{"compound": "NaCl-type ScSe", "system": "spin-orbit: if heavy", "method": "DFT-r2SCAN", "logarithmic mean energy of the phonons that couple in r2SCAN, with any correction for spin-orbit coupling [meV]": 8.0, "London penetration depth without defects in r2SCAN, with any correction for spin-orbit coupling [nm]": 51, "coherence length without defects in r2SCAN, with any correction for spin-orbit coupling [nm]": 31, "spread of the superconducting gap over the Fermi surface in r2SCAN, with any correction for spin-orbit coupling [%]": 62}
{"compound": "NaNb2CO2", "space_group": "P6_3/mmc, #194", "system": "spin-orbit: if heavy", "method": "DFT-r2SCAN", "logarithmic mean energy of the phonons that couple in r2SCAN, with any correction for spin-orbit coupling [meV]": 21.2, "London penetration depth without defects in r2SCAN, with any correction for spin-orbit coupling [nm]": 54, "coherence length without defects in r2SCAN, with any correction for spin-orbit coupling [nm]": 80, "spread of the superconducting gap over the Fermi surface in r2SCAN, with any correction for spin-orbit coupling [%]": 23, "product of λ and the phonons' mean square energy in r2SCAN, with any correction for spin-orbit coupling [meV²]": 701}
{"compound": "Nb5NiAl2", "space_group": "I4/mcm", "system": "spin-orbit: if heavy", "method": "DFT-r2SCAN", "logarithmic mean energy of the phonons that couple in r2SCAN, with any correction for spin-orbit coupling [meV]": 16.8, "London penetration depth without defects in r2SCAN, with any correction for spin-orbit coupling [nm]": 94, "coherence length without defects in r2SCAN, with any correction for spin-orbit coupling [nm]": 163, "spread of the superconducting gap over the Fermi surface in r2SCAN, with any correction for spin-orbit coupling [%]": 52, "product of λ and the phonons' mean square energy in r2SCAN, with any correction for spin-orbit coupling [meV²]": 218}
{"compound": "ScFeSi3", "space_group": "I4mm, #107", "system": "spin-orbit: if heavy", "method": "DFT-r2SCAN", "logarithmic mean energy of the phonons that couple in r2SCAN, with any correction for spin-orbit coupling [meV]": 23.4, "London penetration depth without defects in r2SCAN, with any correction for spin-orbit coupling [nm]": 65, "coherence length without defects in r2SCAN, with any correction for spin-orbit coupling [nm]": 270, "spread of the superconducting gap over the Fermi surface in r2SCAN, with any correction for spin-orbit coupling [%]": 67, "product of λ and the phonons' mean square energy in r2SCAN, with any correction for spin-orbit coupling [meV²]": 375}
{"compound": "Mo2Si2P5", "space_group": "R3m, #160", "system": "spin-orbit: if heavy", "method": "DFT-r2SCAN", "logarithmic mean energy of the phonons that couple in r2SCAN, with any correction for spin-orbit coupling [meV]": 24.8, "product of λ and the phonons' mean square energy in r2SCAN, with any correction for spin-orbit coupling [meV²]": 166}
{"compound": "Sc4Se3S", "space_group": "Cmmm", "system": "spin-orbit: if heavy", "method": "DFT-r2SCAN", "logarithmic mean energy of the phonons that couple in r2SCAN, with any correction for spin-orbit coupling [meV]": 16.0, "London penetration depth without defects in r2SCAN, with any correction for spin-orbit coupling [nm]": 69, "coherence length without defects in r2SCAN, with any correction for spin-orbit coupling [nm]": 247, "spread of the superconducting gap over the Fermi surface in r2SCAN, with any correction for spin-orbit coupling [%]": 75, "product of λ and the phonons' mean square energy in r2SCAN, with any correction for spin-orbit coupling [meV²]": 190}
{"compound": "Si3B11", "space_group": "Cm", "system": "spin-orbit: if heavy", "method": "DFT-r2SCAN", "logarithmic mean energy of the phonons that couple in r2SCAN, with any correction for spin-orbit coupling [meV]": 54.6, "London penetration depth without defects in r2SCAN, with any correction for spin-orbit coupling [nm]": 94, "coherence length without defects in r2SCAN, with any correction for spin-orbit coupling [nm]": 63, "spread of the superconducting gap over the Fermi surface in r2SCAN, with any correction for spin-orbit coupling [%]": 56, "product of λ and the phonons' mean square energy in r2SCAN, with any correction for spin-orbit coupling [meV²]": 2642}
{"compound": "V11RuSi4", "space_group": "I-42m, #121", "system": "spin-orbit: if heavy", "method": "DFT-r2SCAN", "logarithmic mean energy of the phonons that couple in r2SCAN, with any correction for spin-orbit coupling [meV]": 27.6, "London penetration depth without defects in r2SCAN, with any correction for spin-orbit coupling [nm]": 131, "coherence length without defects in r2SCAN, with any correction for spin-orbit coupling [nm]": 7, "spread of the superconducting gap over the Fermi surface in r2SCAN, with any correction for spin-orbit coupling [%]": 41, "product of λ and the phonons' mean square energy in r2SCAN, with any correction for spin-orbit coupling [meV²]": 759}
{"compound": "TiV4C4", "space_group": "C2/m, #12", "system": "spin-orbit: if heavy", "method": "DFT-r2SCAN", "logarithmic mean energy of the phonons that couple in r2SCAN, with any correction for spin-orbit coupling [meV]": 36.8, "product of λ and the phonons' mean square energy in r2SCAN, with any correction for spin-orbit coupling [meV²]": 661}
{"compound": "Ti2Nb2C3N", "space_group": "R-3m, #166", "system": "spin-orbit: if heavy", "method": "DFT-r2SCAN", "logarithmic mean energy of the phonons that couple in r2SCAN, with any correction for spin-orbit coupling [meV]": 32.5, "London penetration depth without defects in r2SCAN, with any correction for spin-orbit coupling [nm]": 44, "coherence length without defects in r2SCAN, with any correction for spin-orbit coupling [nm]": 59, "spread of the superconducting gap over the Fermi surface in r2SCAN, with any correction for spin-orbit coupling [%]": 32, "product of λ and the phonons' mean square energy in r2SCAN, with any correction for spin-orbit coupling [meV²]": 1290}
{"compound": "Sc4O3N", "space_group": "Pm-3m, #221", "system": "spin-orbit: if heavy", "method": "DFT-r2SCAN", "logarithmic mean energy of the phonons that couple in r2SCAN, with any correction for spin-orbit coupling [meV]": 35.4, "London penetration depth without defects in r2SCAN, with any correction for spin-orbit coupling [nm]": 38, "coherence length without defects in r2SCAN, with any correction for spin-orbit coupling [nm]": 139, "spread of the superconducting gap over the Fermi surface in r2SCAN, with any correction for spin-orbit coupling [%]": 50, "product of λ and the phonons' mean square energy in r2SCAN, with any correction for spin-orbit coupling [meV²]": 861, "thermodynamic critical field at 0 K [mT]": 48}